First-principles data

rev-vdW-DF2 gives Al(CH₂CHCH₂)Cl₂/RhAl(110) with mixed Al/Rh termination a nearest surface Rh distance from adsorbate Al of 2.49 angstrom, a nearest-neighbor distance from adsorbate Al to surface Al of 2.86 angstrom, a nearest surface Rh distance from adsorbate C of 2.24 angstrom, a nearest surface Rh distance from adsorbate Cl of 2.54 angstrom, a longest intra-adsorbate C-C bond length of 1.50 angstrom and an Al–C bond length in the adsorbate of 2.05 angstrom.